- Nb2Pd9Te (P4/mmm, tetragonal): DFT-r2SCAN theoretical VBM–CBM gap 0.00 eV